Simulation summary

La₂N₂Te in #15
functional: r²SCAN shifted to the HSE06 gap
refractive index at long wavelengths: 2.97
electronic permittivity: 8.79
refractive index at 589 nm: 3.40
birefringence at long wavelengths: 0.127
birefringence at 589 nm: 0.318
onset of direct absorption at 1 per μm: 1.59 eV